| Formula | Space group | Case | Theory | Remark | Surface energy per unit area [J/m2] |
|---|---|---|---|---|---|
| GaAlSb$_2$(11-20) surface | P3m1, #156 | 6.6 Å thick film | PBEsol | doubtful: it includes the strain energy of another functional's geometry | 0.56 |